crystal & space group & case & theory & remark & EA [eV] \\
\hline
MnAuO3(100) slab & P2_1/m & 8.9-Å-thick slab & DFT-HSE06 & not the ground state & 7.52 \\
HfTiSnS6 & - & ultrathin sheet & HISS+SOC & - & 5.59 \\
cubic boron arsenide(110) slab & - & 16.9-Å-thick slab & DFT-r2SCAN & - & 4.72 \\
ordered GaTe0.5Se0.5 & C2/m & ultrathin sheet, 3L & HSE06+D3(BJ) & - & 3.86 \\